Computed values

At the ωB97M-V//ωB97X-D3(BJ) level, the gas-phase ion-pair formation e⁻ + ZrCpMe → ZrCp⁺ + CH3⁻ + e⁻ (remark: not checked against measurements) shows a thermochemical threshold energy at 0 K of 8.40 eV.